Calculated properties

Within r²SCAN, orthorhombic TiCu4Al (Cmmm) is found to have a net spin moment of 0.0 μ_B/atom.
Within r2SCAN+rVV10, hexagonal La3AlVSe7 (P63) is found to have a mean atomic volume of 25 Å^3/atom.
cubic TiMnIrSi (F-43m) was studied in r²SCAN, where its me* (DOS) equals 1.0 m_e, its 300 K effective density of conduction-band states NC equals 2.6e+19 cm^-3, its ΔE to next CB equals 0.55 eV, its effective mass of holes equals 0.52 m_e, its density of states effective mass of holes equals 1.0 m_e and its valence band effective density of states Nv at 300 K equals 2.6e+19 cm^-3.
Within r²SCAN, tetragonal HfTiCu (P4/nmm) (remark: metallic, and in good metals electrons carry most of the heat) is found to have a κe (Wiedemann–Franz, 300 K) of 22 W/m-K, a Pugh ratio (K/G) of 2.16, a vl of 4.69 km s⁻¹, a S-wave velocity VS of 2.51 km s⁻¹, a Debye velocity of 2.80 km s⁻¹, a θ_Debye of 325 K and a minimum lattice contribution to the thermal conductivity of 0.82 W/m-K.
Hf3Sn (I4/mmm) was studied in r²SCAN, where its mean Bader basin volume V_Bader of Hf equals 19.6 Å^3 and its mean Bader basin volume V_Bader of Sn equals 28.2 Å^3.
V2Pd8As (Immm) was studied in r²SCAN, where its formation enthalpy equals -0.3 eV per atom.
Within r2SCAN+rVV10, orthorhombic K2HBr (Pnma) is found to have an electron effective mass of 0.67 m_e.
Within r²SCAN, orthorhombic Hf3Mn (Immm) is found to have a second-order elastic constant C44 of 80.9 GPa, a second-order elastic constant C55 of 82.1 GPa and a second-order elastic constant C66 of 54.2 GPa.
Within r2SCAN+rVV10, monoclinic Cs2Bi2US6 (C2/m) is found to have a cesium electric field gradient (Vzz) of -12.3 ×10²¹ V/m², an asymmetry parameter of the electric field gradient at Cs of 0.15, a Cs NQCC (absolute value) of 1.02 MHz, a highest Cs NQR frequency of 0.217 MHz, a bismuth electric field gradient (Vzz) of -4.13 ×10²¹ V/m² and an asymmetry parameter of the electric field gradient at Bi of 0.72.
triclinic C16H18N2O9 (P1) was studied in r2SCAN+rVV10 shifted to the HSE06 gap, where its optical absorption edge at 1 μm⁻¹ (direct transitions only) equals 4.43 eV, its calculated onset–gap separation (E_onset − E_gap) equals 0.79 eV, its optical absorption edge at 10 μm⁻¹ (direct transitions only) equals 4.58 eV, its α at 589 nm (direct transitions only) equals 0.00 per μm and its ideal solar conversion efficiency of a 0.5 micron thick PV cell without phonon-assisted absorption equals 0.0 %.
Within r²SCAN, Sr3CaSn12 (P4/mmm) is found to have a free-carrier plasma energy without interband screening of 4.64 eV, a position of the lowest plasmon resonance of 12.96 eV, a −ε1/ε2 at 633 nm of 1.6, a solar-weighted absorptance of an optically thick sample of 18 %, a fraction of daylight transmitted by a 10-nm-thick film of 19 % and a spectral width of the indefinite-permittivity range of 0.00 eV.
hexagonal Zr3CoAl3Ge2 (P-62m) was studied in r²SCAN, where its log-log slope of magnetic moment versus volume equals 1.13 and its inverse volume compressibility equals 130 GPa.
tetragonal Ti5NbIr2 (P-4m2) was studied in r²SCAN, where its worst-axis resistivity scaling figure of merit ρ0 × λ equals 19.4 ×10⁻¹⁶ Ω m².
Within r²SCAN, PdPtSi (P-62m) is found to have a reflectivity at 450 nm of 51 %, a reflectivity at 550 nm of 50 %, a reflectivity at 633 nm of 62 % and a reflectivity at 650 nm of 62 %.
hexagonal Mg2RuSi (P63/mmc) was studied in r²SCAN, where its Ru 4d partial density of states at the Fermi level per eV per Ru atom equals 0.94 and its Si 3p partial density of states at the Fermi level per eV per Si atom equals 0.69.
Within r2SCAN+U, monoclinic CoCr(PO4)2 (P21/m) is found to have an electron effective mass of 15.00 m_e.